Simulation summary

Q: What does r²SCAN ΔSCF on r²SCAN+rVV10 geometries give for a C atom (in C2H5; bonded to 2 H and C, and to Si of the surface; one of 3 alike) of reacted AlEt3 (split into Al (on N) and 3 × C2H5 (on Si)) on β-Si3N4 (0001) surface without adsorbates (0.67 nm⁻² coverage) (remark: not checked against measurements; the surface is metastable, as it has a lower form; other products may be lower)?
A: The C 1s binding energy shift relative to C bonded to 2 H, C and Al in gas-phase triethylaluminum is 0.32 eV, the ΔBE_initial(C 1s) vs. C bonded to 2 H, C and Al in gaseous triethylaluminum is 1.53 eV and the final-state term of the C 1s CLS (total minus initial-state part) relative to C bonded to 2 H, C and Al in gaseous AlEt3 is -1.21 eV.